Simulation summary

We ran DFT (LDA) on BiReO4 (Cmcm) (-2% uniaxial strain along [001]) and found that its longest Re bond length in the first coordination shell is 2.006 Å and its average strain perpendicular to the loading direction is 0.515 %.
We ran DFT-PBE on Re3B (Cmcm) (-1.6% uniaxial strain along [100]) and found that its longest Re bond length in the first coordination shell is 2.242 Å and its average strain perpendicular to the loading direction is 0.523 %.
When ReW3V4Zr4 (C2/m) (+2% uniaxial strain along [100]) is calculated with DFT-PBE, the longest Re bond length in the first coordination shell is 2.636 Å and the average strain perpendicular to the loading direction is -0.724 %.
We ran DFT-PBE on MoReO5 (Cc) (+1% biaxial strain in the (100) plane) and found that its longest Re bond length in the first coordination shell is 2.081 Å and its out-of-plane strain ε⊥ for the (100) orientation is -0.580 %.
We ran PBE+D3(BJ) on W2Re2S4TeSe3 (Pm) (at 1.5 GPa) and found that its longest Re bond length in the first coordination shell is 2.946 Å and its relative volume variation is -2.644 %.
We ran rev-vdW-DF2 on ReMoTe4 (C2/m) (-2.4% uniaxial strain along [010]) and found that its longest Re bond length in the first coordination shell is 2.972 Å and its average strain perpendicular to the loading direction is 1.210 %.
When ReVTa (Imma) (-1% uniaxial strain along [001]) is calculated with DFT-PBEsol, the longest Re bond length in the first coordination shell is 2.582 Å and the average strain perpendicular to the loading direction is 0.394 %.
When ReZnS4 (P2/m) (at 12 GPa) is calculated with DFT-PBEsol, the longest Re bond length in the first coordination shell is 2.318 Å and the relative volume variation is -8.017 %.